Relaxed structures from a DFT study of interstitial In near the interface of amorphous Al2O3 on amorphous InGa3Zn2O8

They can include metastable forms and reference structures, such as a clean host or a free molecule. Learned potentials proposed many of the starting structures, and made any amorphous part.

A periodic cell (Al52Ga30In11O158Zn20, charge +2, net moment 1 μB), relaxed in HSE06:
271
Lattice="11 0 0 0 11 0 0 0 25.3497" pbc="T T T"
O 7.899 9.273 0.247
Ga 8.408 4.067 0.315
In 2.538 3.847 0.412
O 0.339 9.877 0.379
Zn 7.513 0.201 0.644
Zn 3.608 0.656 0.737
O 5.598 7.061 0.688
Ga 5.541 5.143 0.957
Ga 3.428 7.248 1.035
Ga 9.624 9.087 1.003
O 5.832 3.151 1.175
O 3.681 5.385 1.16
O 8.983 5.594 1.153
O 1.535 7.691 1.239
In 0.029 6.182 1.282
O 8.988 2.909 1.621
O 3.019 2.27 1.69
Zn 10.928 2.881 1.7
O 0.374 1.02 1.8
O 3.323 10.064 1.756
Zn 1.495 9.611 1.978
O 9.002 10.541 2.145
O 6.273 0.302 2.155
O 0.786 4.466 2.337
O 9.911 7.796 2.367
Ga 6.062 2.048 2.598
O 6.015 5.448 2.785
Zn 8.35 6.428 2.824
O 3.966 7.763 2.761
O 7.236 7.993 3.022
Ga 10.305 0.363 3.174
Zn 8.676 3.631 3.343
Ga 5.641 7.221 3.317
Ga 2.847 1.992 3.467
Ga 3.901 9.857 3.468
In 7.298 9.989 3.457
O 0.399 9.831 3.628
O 4.679 2.498 3.848
O 7.292 2.372 3.925
Zn 4.79 4.525 3.905
O 0.98 6.708 3.889
Ga 10.756 8.067 3.993
O 2.908 0.33 4.135
Ga 1.292 4.799 4.081
O 10.006 1.831 4.296
O 8.7 5.226 4.319
Zn 2.834 7.108 4.309
O 5.46 9.749 4.412
O 1.779 2.937 4.57
O 3.132 5.186 4.675
O 8.648 10.641 4.93
O 3.001 8.888 5.004
O 5.196 7.184 5.141
Zn 1.661 10.321 5.133
Ga 8.311 1.477 5.22
Ga 5.475 2.402 5.564
O 5.912 4.201 5.613
O 10.04 7.984 5.638
O 0.536 4.679 5.81
Zn 10.682 2.916 5.877
Ga 4.656 8.812 5.961
O 6.655 1.125 6.132
In 7.795 4.97 6.207
Zn 4.811 5.813 6.381
O 8.739 2.84 6.488
In 2.445 3.829 6.508
Zn 10.763 6.305 6.597
O 4.031 2.387 6.728
In 9.086 9.52 6.678
O 0.644 10.278 6.708
O 4.527 10.407 6.99
O 7.069 9.126 7.21
O 0.95 2.475 7.445
Ga 6.299 10.777 7.378
O 9.193 5.7 7.458
O 1.349 7.033 7.475
O 6.321 5.948 7.623
Zn 1.506 0.623 7.732
O 3.648 5.035 7.716
O 4.238 8.002 7.739
Ga 0.887 8.732 7.77
O 8.827 0.219 8.045
Ga 4.409 1.868 8.442
In 7.997 2.183 8.432
O 10.122 8.801 8.396
Zn 2.91 6.668 8.648
O 6.092 1.123 8.691
In 6.171 7.764 8.749
Ga 3.856 9.729 8.65
O 3.111 0.688 8.887
Ga 5.431 4.773 8.908
O 2.059 9.407 8.974
O 7.105 3.942 9.105
Ga 0.355 2.729 9.21
Zn 8.754 5.122 9.215
O 9.621 3.195 9.479
O 4.463 3.249 9.646
O 5.463 9.635 9.629
O 0.226 0.857 9.675
Ga 9.562 10.928 9.747
O 1.597 3.935 9.842
Ga 9.512 7.835 9.808
O 4.861 6.258 9.891
O 7.808 7.188 9.885
Zn 1.864 0 10.334
O 10.15 6.213 10.31
Zn 6.244 0.207 10.544
O 8.175 0.977 10.521
O 2.268 6.859 10.697
Ga 3.068 3.316 10.825
O 9.774 9.415 10.877
In 0.785 5.394 11.182
O 2.929 9.835 11.385
In 9.058 2.644 11.534
O 2.367 1.774 11.568
Ga 4.302 6.403 11.649
Zn 7.714 6.294 11.688
Ga 2.198 8.296 11.907
O 5.203 1.061 11.974
O 10.932 3.504 11.98
O 3.518 4.666 12.021
O 8.21 4.484 12.163
O 5.969 6.97 12.297
Zn 3.552 0.242 12.525
O 10.194 1.112 12.701
Ga 9.841 8.921 12.665
Ga 0.977 1.595 12.832
O 8.414 7.802 12.862
O 0.605 8.231 12.929
O 3.47 7.476 12.996
Ga 6.035 1.966 13.272
O 0.588 5.569 13.306
O 7.88 2.06 13.407
Ga 6.675 8.276 13.43
O 1.852 0.109 13.541
O 5.969 3.748 13.698
Al 10.928 4.012 13.689
O 6.65 10.104 13.685
Al 7.787 4.136 13.837
Zn 4.109 4.317 13.772
Ga 9.041 0.718 14.098
O 1.087 2.81 14.183
O 9.683 9.97 14.172
Al 0.713 6.996 14.257
O 9.454 3.862 14.653
O 7.521 5.661 14.763
Al 3.769 7.545 14.788
O 5.442 1.418 14.986
O 5.775 7.71 15.015
O 4.266 5.779 15.115
O 3.287 9.34 15.1
O 10.283 7.311 15.193
Al 1.937 10.552 15.173
Al 6.414 10.931 15.195
O 2.116 6.829 15.258
O 3.274 3.506 15.448
Al 9.951 9.019 15.648
O 8.068 0.452 15.735
Al 5.966 5.803 15.683
Al 8.706 6.57 15.79
Al 1.447 2.624 15.932
Al 2.608 5.211 15.946
O 2.244 1.028 16.078
Al 4.754 2.728 16.07
O 8.328 8.37 16.077
O 0.561 9.754 16.08
O 0.955 4.405 16.232
O 10.687 2.054 16.408
O 5.72 9.926 16.412
Al 9.778 3.648 16.483
O 5.821 4.128 16.518
Al 6.588 8.357 16.642
Al 4.067 9.455 16.686
O 9.214 5.338 16.921
O 8.138 2.877 17.12
O 6.831 6.58 17.07
O 4.237 7.777 17.08
Al 8.131 1.152 17.38
O 4.398 1.874 17.522
O 2.78 5.428 17.695
O 2.945 10.273 17.653
Al 1.172 9.714 17.802
Al 2.778 1.096 17.911
O 1.74 2.67 17.905
Al 6.923 3.896 17.88
O 6.663 0.651 18.215
Al 0.052 1.853 18.222
Al 1.262 4.49 18.219
Al 3.089 7.087 18.205
O 1.646 8.078 18.215
O 10.396 3.603 18.346
O 6.928 8.698 18.383
O 10.411 9.118 18.436
O 9.453 0.779 18.508
O 0.188 5.956 18.5
O 1.008 0.318 18.628
Al 9.573 5.256 18.725
Al 7.239 6.966 18.805
O 7.719 4.965 19.03
Al 5.233 1.69 19.098
Al 0.139 7.591 19.055
O 5.896 3.363 19.287
Al 6.516 10.211 19.314
Al 9.523 10.251 19.474
O 3.527 1.032 19.648
O 8.872 6.993 19.598
O 5.88 6.479 19.816
O 3.49 6.97 19.907
O 4.972 9.496 19.901
O 1.855 4.455 20.111
O 0.414 2.049 20.264
O 7.988 10.102 20.31
Al 6.068 4.813 20.401
Al 1.022 0.24 20.495
O 5.915 0.839 20.51
In 9.336 2.792 20.491
O 9.928 4.907 20.564
O 2.183 9.835 20.636
O 0.497 7.483 20.743
Al 5.058 7.87 20.713
Al 3.819 10.587 20.68
Al 3.035 5.583 20.863
O 10.492 10.447 20.888
Al 8.688 6.049 21.143
Al 1.442 3.128 21.227
O 4.458 4.571 21.296
Al 0.32 5.824 21.631
O 6.606 8.124 21.634
Al 1.924 8.243 21.641
O 7.253 5.188 21.783
Al 6.749 1.344 21.935
Al 7.639 9.459 21.94
O 3.776 8.281 21.993
O 8.457 1.778 22.137
O 2.021 6.289 22.124
O 2.801 2.545 22.241
O 1.087 0.581 22.266
O 0.5 4.07 22.391
O 3.967 0.015 22.458
O 9.786 6.43 22.495
Al 4.287 3.437 22.67
Al 10.725 10.312 22.696
O 5.824 2.564 22.808
O 9.168 9.214 22.827
O 6.768 10.78 22.778
Al 2.565 0.924 23.066
O 0.945 8.954 23.093
Al 6.684 5.749 23.413
O 5.045 6.197 23.394
Al 9.308 7.648 23.647
Al 4.266 7.712 23.563
Al 5.243 10.608 23.64
Al 8.966 1.83 23.822
O 10.197 0.568 24.069
Al 0.153 3.915 24.096
O 7.674 7.083 24.064
O 9.437 3.531 24.172
O 5.388 8.972 24.229
O 4.153 3.439 24.422
O 2.218 0.483 24.697
O 2.929 7.895 24.667
O 7.552 1.761 24.847
Al 5.812 2.529 24.759
O 6.779 4.556 24.791
Al 1.153 8.406 24.828
O 5.124 0.825 24.883
O 0.945 5.169 24.999
O 10.394 7.716 25.007
O 0.777 2.594 25.098
Al 6.662 8.113 25.138
Al 0.568 0.728 25.342

A periodic cell (Al52Ga30In11O158Zn20, charge +1), relaxed in HSE06:
271
Lattice="11 0 0 0 11 0 0 0 25.3497" pbc="T T T"
Al 0.562 0.715 0.009
Ga 8.391 4.049 0.325
O 7.869 9.268 0.269
In 2.53 3.842 0.397
O 0.34 9.868 0.412
Zn 7.452 0.177 0.644
Zn 3.587 0.656 0.741
O 5.595 7.068 0.732
Ga 5.536 5.143 0.951
Ga 3.411 7.239 1.031
Ga 9.608 9.088 1.012
O 3.675 5.38 1.149
O 5.814 3.149 1.181
O 8.96 5.586 1.161
O 1.521 7.676 1.242
In 0.004 6.177 1.276
O 8.986 2.91 1.644
O 3.006 2.273 1.694
Zn 10.927 2.884 1.695
O 0.372 1.023 1.815
O 3.313 10.067 1.771
Zn 1.493 9.582 1.995
O 6.257 0.297 2.186
O 8.994 10.531 2.164
O 0.761 4.474 2.353
O 9.901 7.789 2.375
Ga 6.062 2.051 2.604
O 6.006 5.44 2.788
Zn 8.338 6.418 2.836
O 3.945 7.758 2.761
O 7.233 7.984 3.056
Ga 10.301 0.361 3.179
Ga 5.626 7.217 3.297
Zn 8.68 3.628 3.362
Ga 2.841 1.995 3.47
Ga 3.897 9.865 3.479
In 7.298 9.983 3.476
O 0.394 9.825 3.639
O 7.287 2.372 3.941
O 4.675 2.499 3.852
Zn 4.786 4.524 3.913
O 0.98 6.712 3.916
Ga 10.746 8.061 4.001
O 2.906 0.337 4.15
Ga 1.281 4.802 4.088
O 10.002 1.823 4.311
O 8.696 5.222 4.338
Zn 2.835 7.107 4.325
O 5.454 9.745 4.42
O 1.771 2.935 4.573
O 3.125 5.177 4.681
O 8.648 10.636 4.949
O 2.995 8.894 5.013
O 5.169 7.18 5.13
Zn 1.652 10.323 5.138
Ga 8.309 1.471 5.235
Ga 5.482 2.398 5.562
O 5.913 4.199 5.623
O 10.032 7.978 5.646
O 0.534 4.674 5.821
Zn 10.682 2.91 5.886
Ga 4.652 8.809 5.966
O 6.65 1.111 6.131
In 7.797 4.96 6.228
Zn 4.813 5.816 6.385
O 8.741 2.826 6.509
In 2.449 3.828 6.506
Zn 10.765 6.306 6.605
O 4.034 2.386 6.723
In 9.099 9.521 6.698
O 0.633 10.271 6.711
O 4.533 10.403 6.994
O 7.078 9.124 7.217
O 0.958 2.468 7.448
Ga 6.303 10.772 7.391
O 9.207 5.68 7.47
O 1.369 7.027 7.461
O 6.324 5.957 7.62
Zn 1.501 0.61 7.744
O 3.651 5.034 7.718
O 4.244 8.001 7.748
Ga 0.894 8.72 7.766
O 8.842 0.214 8.073
Ga 4.415 1.869 8.435
O 10.135 8.765 8.392
In 8.014 2.184 8.47
O 6.1 1.13 8.692
Zn 2.911 6.66 8.666
Ga 3.864 9.727 8.658
In 6.182 7.766 8.757
O 3.121 0.683 8.876
Ga 5.438 4.775 8.908
O 2.061 9.412 8.964
O 7.116 3.954 9.088
Ga 0.371 2.73 9.211
Zn 8.767 5.131 9.237
O 9.647 3.209 9.511
O 4.471 3.25 9.638
O 5.485 9.649 9.619
O 0.24 0.859 9.682
Ga 9.526 7.838 9.827
Ga 9.566 10.954 9.786
O 1.602 3.934 9.856
O 4.872 6.258 9.893
O 7.822 7.185 9.884
O 10.169 6.216 10.323
Zn 1.89 10.998 10.336
Zn 6.255 0.225 10.549
O 8.181 1.019 10.527
O 2.279 6.847 10.702
Ga 3.08 3.31 10.826
O 9.777 9.426 10.881
In 0.779 5.369 11.222
O 2.978 9.815 11.353
O 2.383 1.748 11.526
In 9.119 2.677 11.581
Zn 7.715 6.306 11.697
Ga 4.3 6.403 11.652
Ga 2.212 8.297 11.905
O 5.214 1.075 11.975
O 3.543 4.654 12.019
O 10.979 3.511 12.093
O 8.205 4.498 12.147
O 5.969 6.99 12.284
Zn 3.572 0.228 12.52
O 10.191 1.055 12.654
Ga 9.848 8.947 12.681
Ga 0.968 1.566 12.77
O 8.415 7.829 12.85
O 0.611 8.25 12.917
O 3.474 7.476 13.003
Ga 6.063 1.978 13.27
O 0.666 5.593 13.308
O 7.91 2.07 13.407
Ga 6.674 8.289 13.425
O 1.854 0.062 13.488
O 6.001 3.759 13.691
O 6.639 10.114 13.677
Al 7.83 4.149 13.835
Zn 4.139 4.307 13.77
Al 0.097 4.04 13.887
Ga 9.069 0.737 14.112
O 1.172 2.685 14.148
O 9.691 9.982 14.195
Al 0.732 7.025 14.254
O 9.48 3.863 14.64
O 7.538 5.675 14.753
Al 3.782 7.55 14.806
O 5.452 1.43 14.975
O 5.786 7.714 15.008
O 4.269 5.778 15.099
O 3.318 9.354 15.084
Al 1.956 10.547 15.136
O 10.29 7.325 15.177
Al 6.415 10.94 15.191
O 2.124 6.866 15.267
O 3.292 3.506 15.439
O 8.061 0.47 15.726
Al 5.975 5.806 15.672
Al 9.972 9.026 15.672
Al 8.719 6.578 15.789
Al 1.464 2.589 15.903
O 0.881 4.402 15.858
Al 2.561 5.201 15.881
O 2.275 1.003 16.062
Al 4.77 2.741 16.067
O 8.344 8.379 16.078
O 0.596 9.744 16.056
O 10.702 2.05 16.393
O 5.73 9.925 16.409
Al 9.82 3.671 16.464
O 5.846 4.134 16.509
Al 6.611 8.364 16.633
Al 4.077 9.45 16.682
O 9.231 5.355 16.919
O 4.202 7.755 17.038
O 8.171 2.895 17.118
O 6.832 6.593 17.055
Al 8.144 1.166 17.376
O 4.415 1.875 17.508
O 2.688 5.403 17.634
O 2.977 10.27 17.663
O 1.763 2.721 17.82
Al 1.193 9.725 17.783
Al 2.789 1.098 17.894
Al 6.951 3.911 17.88
O 6.672 0.669 18.221
Al 0.057 1.872 18.24
Al 3.053 7.06 18.169
O 1.649 8.096 18.224
O 10.501 3.663 18.27
O 9.48 0.724 18.437
Al 1.272 4.477 18.352
O 6.918 8.701 18.375
O 10.408 9.118 18.39
O 0.217 5.981 18.478
O 1.038 0.331 18.583
Al 9.611 5.25 18.732
Al 7.25 6.962 18.799
O 7.724 5.024 19.006
Al 5.24 1.711 19.093
Al 0.131 7.608 19.053
O 5.877 3.4 19.263
Al 6.509 10.216 19.302
Al 9.515 10.238 19.448
O 3.533 1.065 19.628
O 8.871 7.045 19.605
O 5.876 6.489 19.807
O 3.484 6.93 19.867
O 4.96 9.505 19.89
O 1.878 4.437 20.13
O 0.469 2.034 20.19
O 7.978 10.103 20.302
In 8.988 2.704 20.411
Al 6.07 4.827 20.398
Al 1.009 0.272 20.473
O 5.879 0.838 20.522
O 9.995 4.987 20.54
O 2.19 9.88 20.648
O 0.493 7.522 20.742
Al 5.044 7.875 20.688
Al 3.833 10.631 20.666
Al 3.036 5.586 20.885
O 10.499 10.425 20.857
Al 8.715 6.05 21.124
Al 1.377 3.111 21.234
O 4.466 4.576 21.319
Al 0.298 5.84 21.626
O 6.57 8.126 21.64
Al 1.902 8.279 21.635
O 7.256 5.215 21.778
Al 7.612 9.456 21.929
Al 6.739 1.304 21.959
O 3.757 8.259 21.973
O 2.003 6.304 22.118
O 8.442 1.605 22.24
O 2.773 2.541 22.24
O 1.029 0.613 22.267
O 0.502 4.09 22.408
O 3.93 0.018 22.465
O 9.774 6.444 22.511
Al 4.273 3.407 22.664
Al 10.691 10.335 22.679
O 5.812 2.536 22.826
O 9.143 9.229 22.823
O 6.696 10.729 22.779
Al 2.52 0.924 23.057
O 0.926 8.979 23.099
Al 6.681 5.756 23.407
O 5.037 6.197 23.437
Al 4.237 7.702 23.55
Al 9.286 7.665 23.644
Al 5.19 10.59 23.649
Al 8.951 1.792 23.871
O 10.193 0.539 24.127
Al 0.134 3.906 24.095
O 7.656 7.095 24.072
O 9.424 3.505 24.196
O 5.338 8.958 24.253
O 4.14 3.42 24.42
O 2.206 0.474 24.697
O 2.903 7.886 24.663
Al 5.797 2.513 24.766
O 6.771 4.563 24.797
Al 1.133 8.414 24.827
O 5.119 0.801 24.906
O 7.535 1.768 24.908
O 0.923 5.16 25.011
O 10.37 7.73 25.012
O 0.774 2.589 25.106
Al 6.633 8.11 25.14

A periodic cell (Al52Ga30In10O158Zn20), relaxed in r2SCAN:
270
Lattice="11 0 0 0 11 0 0 0 25.3497" pbc="T T T"
Al 0.607 0.827 0.005
Ga 8.403 3.959 0.333
O 7.818 9.335 0.317
In 2.555 3.865 0.378
O 0.373 9.952 0.363
Zn 7.515 0.277 0.596
Zn 3.69 0.676 0.724
O 5.566 7.112 0.824
Ga 9.617 9.123 0.949
Ga 5.551 5.13 0.96
Ga 3.421 7.263 1.038
O 5.84 3.129 1.179
O 3.692 5.391 1.173
O 8.987 5.476 1.243
In 10.993 6.221 1.229
O 1.535 7.736 1.242
O 3.085 2.286 1.673
O 8.985 2.811 1.671
Zn 10.923 2.936 1.714
O 3.363 10.074 1.725
O 0.453 1.081 1.839
Zn 1.515 9.659 1.955
O 6.29 0.317 2.142
O 9.04 10.569 2.136
O 0.797 4.512 2.328
O 9.891 7.813 2.355
Ga 6.057 2.051 2.613
O 6.02 5.415 2.803
Zn 8.367 6.42 2.841
O 3.922 7.775 2.801
O 7.25 7.965 3.079
Ga 10.34 0.392 3.157
Zn 8.671 3.647 3.335
Ga 5.627 7.207 3.265
Ga 2.828 1.99 3.433
In 7.321 9.985 3.412
Ga 3.903 9.842 3.457
O 0.42 9.843 3.62
O 4.665 2.494 3.861
Zn 4.77 4.52 3.91
O 0.988 6.73 3.933
O 7.273 2.39 3.967
Ga 10.755 8.085 3.969
O 2.897 0.325 4.111
Ga 1.28 4.819 4.073
O 10.01 1.822 4.32
O 8.727 5.215 4.347
Zn 2.831 7.126 4.377
O 5.47 9.785 4.403
O 1.763 2.936 4.548
O 3.125 5.187 4.697
O 8.637 10.632 4.936
O 5.199 7.192 5.127
O 3.008 8.912 5.051
Zn 1.66 10.341 5.138
Ga 8.316 1.469 5.232
Ga 5.493 2.397 5.559
O 5.896 4.208 5.632
O 10.04 7.971 5.625
O 0.528 4.674 5.813
Zn 10.688 2.909 5.858
Ga 4.7 8.833 5.957
O 6.672 1.133 6.177
In 7.793 4.964 6.226
Zn 4.8 5.836 6.375
O 8.754 2.838 6.511
In 2.449 3.827 6.495
Zn 10.751 6.301 6.574
O 4.025 2.373 6.712
In 9.08 9.504 6.673
O 0.595 10.271 6.685
O 4.545 10.42 7.001
O 7.045 9.098 7.188
O 0.947 2.448 7.428
O 1.369 7.009 7.435
Ga 6.322 10.772 7.421
O 9.199 5.712 7.482
O 6.314 5.956 7.622
Zn 1.5 0.59 7.716
O 3.655 5.039 7.722
O 4.232 8.001 7.75
Ga 0.877 8.705 7.726
O 8.779 0.184 8.072
Ga 4.397 1.861 8.428
O 10.124 8.76 8.384
In 7.987 2.187 8.454
O 6.078 1.133 8.718
Zn 2.899 6.666 8.668
Ga 3.849 9.724 8.65
In 6.168 7.76 8.764
O 3.095 0.682 8.877
Ga 5.415 4.772 8.899
O 2.033 9.413 8.931
O 7.101 3.96 9.114
Ga 0.346 2.713 9.187
Zn 8.75 5.127 9.242
O 9.626 3.205 9.506
O 4.46 3.241 9.64
O 5.478 9.65 9.623
O 0.205 0.842 9.676
O 1.582 3.921 9.827
Ga 9.528 7.82 9.822
Ga 9.529 10.933 9.783
O 4.85 6.254 9.898
O 7.813 7.185 9.898
O 10.159 6.191 10.318
Zn 1.847 10.974 10.32
O 8.144 1.005 10.525
Zn 6.233 0.218 10.559
O 2.252 6.849 10.686
Ga 3.056 3.292 10.808
O 9.762 9.411 10.882
In 0.772 5.336 11.228
O 2.972 9.801 11.316
O 2.358 1.733 11.51
In 9.084 2.659 11.583
Zn 7.698 6.294 11.694
Ga 4.27 6.403 11.656
Ga 2.18 8.299 11.898
O 5.178 1.058 11.976
O 3.479 4.652 12.005
O 10.967 3.459 12.107
O 8.2 4.502 12.164
O 5.949 6.969 12.293
Zn 3.528 0.222 12.507
O 10.134 0.988 12.626
Ga 0.905 1.556 12.72
Ga 9.812 8.959 12.692
O 8.393 7.811 12.862
O 0.578 8.244 12.915
O 3.435 7.468 13.004
Ga 6.037 1.95 13.277
O 0.611 5.566 13.307
O 1.797 0.026 13.43
O 7.887 2.056 13.426
Ga 6.649 8.27 13.446
O 5.976 3.743 13.667
Zn 4.12 4.279 13.737
O 6.619 10.1 13.698
Al 7.793 4.144 13.85
Al 0.063 4.014 13.949
Ga 9.058 0.729 14.147
O 1.06 2.583 14.169
Al 0.692 7.011 14.242
O 9.642 9.956 14.232
O 9.421 3.862 14.676
O 7.488 5.661 14.791
Al 3.739 7.529 14.824
O 5.428 1.415 14.986
O 5.748 7.697 15.022
O 3.275 9.355 15.047
O 4.23 5.749 15.066
Al 1.9 10.525 15.087
O 10.27 7.297 15.197
Al 6.39 10.927 15.217
O 2.077 6.829 15.261
O 3.256 3.46 15.368
Al 5.916 5.797 15.703
Al 9.929 9 15.723
O 8.036 0.455 15.762
O 0.815 4.359 15.777
Al 2.505 5.123 15.81
Al 8.725 6.527 15.791
Al 1.337 2.51 15.924
O 2.219 0.957 16.049
O 0.569 9.715 16.025
Al 4.718 2.726 16.063
O 8.297 8.311 16.085
O 10.592 2.026 16.435
O 5.68 9.898 16.414
Al 9.722 3.651 16.53
O 5.778 4.124 16.531
Al 6.58 8.345 16.648
Al 4.016 9.446 16.656
O 9.148 5.334 16.985
O 4.053 7.73 16.966
O 6.676 6.582 17.137
O 8.09 2.908 17.167
Al 8.121 1.181 17.408
O 4.353 1.87 17.507
O 2.616 5.313 17.554
O 2.942 10.236 17.687
O 1.692 2.694 17.788
Al 1.123 9.707 17.767
Al 2.722 1.072 17.893
Al 6.882 3.94 17.92
Al 2.838 6.997 18.01
O 6.633 0.665 18.212
O 1.498 8.069 18.206
O 10.425 3.643 18.328
O 10.323 9.182 18.334
Al 10.967 1.885 18.379
Al 1.219 4.427 18.375
O 6.9 8.721 18.379
O 9.412 0.819 18.537
O 0.219 5.933 18.501
O 0.989 0.301 18.563
Al 7.281 6.991 18.821
Al 9.58 5.225 18.857
Al 5.201 1.709 19.085
O 7.614 5.046 19.097
Al 10.909 7.578 19.054
O 5.883 3.366 19.329
Al 6.526 10.232 19.323
O 8.992 7.043 19.379
Al 9.55 10.325 19.475
O 3.499 1.05 19.627
O 3.428 6.8 19.67
O 5.001 9.466 19.945
O 5.988 6.668 20.045
O 1.901 4.351 20.097
O 0.556 1.982 20.173
O 8.007 10.089 20.296
Al 4.692 7.803 20.401
Al 1.068 0.255 20.459
O 5.833 0.773 20.499
Al 6.193 4.865 20.47
O 9.932 5.121 20.625
O 2.256 9.846 20.632
O 0.405 7.573 20.74
Al 3.887 10.661 20.689
Al 3.017 5.512 20.822
O 10.553 10.405 20.89
Al 1.372 3.057 21.245
O 4.506 4.632 21.309
Al 8.736 6.274 21.305
Al 0.275 5.824 21.649
Al 1.837 8.278 21.614
Al 6.817 1.292 21.869
O 7.318 5.183 21.863
O 7.949 7.786 21.89
O 3.791 8.146 21.895
O 2.01 6.323 22.012
Al 7.992 9.52 21.971
O 8.471 1.672 22.052
O 1.157 0.621 22.245
O 2.847 2.55 22.211
O 0.586 4.089 22.416
O 3.988 10.976 22.486
Al 4.33 3.428 22.631
O 9.946 6.379 22.725
Al 10.822 10.44 22.739
O 6.771 10.639 22.663
O 5.832 2.49 22.77
Al 2.622 0.961 23.064
O 1.032 9.024 23.102
O 9.345 9.462 23.103
Al 6.78 5.748 23.472
O 5.137 6.218 23.474
Al 4.247 7.669 23.518
Al 9.227 7.711 23.582
Al 5.304 10.57 23.617
Al 8.999 1.908 23.662
O 10.302 0.744 24.073
Al 0.145 4.017 24.086
O 9.445 3.592 24.171
O 5.398 8.913 24.169
O 7.712 7.029 24.315
O 4.196 3.436 24.398
O 2.928 7.872 24.644
O 2.267 0.596 24.713
Al 5.859 2.538 24.721
O 7.617 1.838 24.817
O 6.776 4.522 24.825
Al 1.14 8.434 24.816
O 5.227 0.786 24.878
O 0.984 5.265 24.98
O 10.35 7.791 25.021
O 0.79 2.708 25.152
Al 6.634 8.114 25.202
